Calculated properties

r2SCAN meta-GGA run on BaF2 [Fm-3m], fluorite-type structure, in tension along [110], other stresses relaxed (remark: past the first instability in r2SCAN) finished: distance between the Ba-F neighbours that the load stretches most (at 17.5% tensile strain) = 2.945 Å, distance between the Ba-F neighbours that the load stretches most (at 20% tensile strain) = 2.992 Å, distance between the Ba-F neighbours that the load stretches most (at 22.5% tensile strain) = 3.041 Å, distance between the Ba-F neighbours that the load stretches most (at 25% tensile strain) = 3.092 Å, distance between the Ba-F neighbours that the load stretches most (at 27.5% tensile strain) = 3.143 Å, distance between the Ba-F neighbours that the load stretches most (at 30% tensile strain) = 3.195 Å